DFT results

gas-phase reaction Ni(PMe3)2 → Ni(PMe3) + PMe3 by ωB97M(2)//PBE0-D3(BJ) (remark: this method missed its lab check; a ground state's spin is unsure) → BDE at 298 K 222.6 kJ mol⁻¹
low-density amorphous InGaZnO4 (4.75 g/cm³), Ga atom (bonded to 4 O at 1.84 to 1.93 Å), defect-free, melt-quenched sample 2 by DFT-r2SCAN (remark: such values missed their lab check; a learned potential made the glass) → NQCC C_Q for Ga-71 35.1 MHz, η (EFG) 0.18
perovskite modification of SrTiO3, film orientation: (001), biaxial strain: -0.5%, space group: I4/mcm, axes: pseudocubic with a ≤ b, single domain, fixed strain, 0 K by DFT (LDA) (remark: the same calculation in r2SCAN+rVV10 missed its lab check; a very soft mode makes the permittivity uncertain normal to the film; functionals disagree over twofold along one direction; functionals disagree on whether it's polar; omits the quantum motion that keeps real SrTiO3 non-polar) → lowest principal value of the static dielectric constant κ 425, principal static dielectric constant ε_2 (ε_1 ≤ ε_2 ≤ ε_3) 425, maximum static dielectric eigenvalue ε_max 940
bare (010) face of beta-phase Ga2O3, reaction Ga(HCOO)3* + 3 H* (on O) → Ga vacancy holding 3 H + Ga(HCOO)3(g) at a top Ga atom (originally bonded to 3 O), A = 1.37 nm² per surface cell by ωB97M-V//r2SCAN+rVV10 (remark: not checked against measurements; a state may be metastable; the surface is metastable, as it has a lower form) → energy change on desorption of the etch product 5.01 eV
wurtzite AlN [P63mc], point defect Ir(Al), charge +2, atom: Al with 4 N at 1.86 to 1.95 Å, 3.0 Å from the defect by HSE06 ΔSCF on r2SCAN geometries (remark: such values missed their lab check, which had only other elements) → Al 2p core-level binding energy shift from the defect-free crystal 1.07 eV
cyclo[CH2CHCHCHCHCH] adsorbed on Si-terminated C49-TiSi2(021) (axes a < c < b) by rev-vdW-DF2 (remark: the surface itself rearranges) → d_min(C–Ti), adsorbate C to surface Ti 2.31 angstrom, d_min(C–Si), adsorbate C to surface Si 1.92 angstrom, r_max(C–C), adsorbate-internal bonds 1.55 angstrom
bare TiN(100), reaction Hacac → acac* + H* (by O-H scission, with the H going to the surface's N; Hacac = acetylacetone (enol)), 1.16 nm² cell by optB88-vdW//r2SCAN+rVV10 (remark: r2SCAN+rVV10 missed its lab check on barriers; a structure isn't fully relaxed) → activation barrier from the adsorbed state 0.86 eV, transition-state energy relative to the separated reactants -1.09 eV
180° ferroelectric domain wall lying in the (10-10) plane of wurtzite GaN, IDB* zigzag inversion domain boundary, -4% biaxial strain perpendicular to the c axis by HSE06 on r2SCAN+rVV10 geometries (remark: not checked against measurements) → σ_DW 383.2 mJ/m², ΔE‡ for a one-step displacement of the whole domain wall, per wall area 785.3 mJ/m²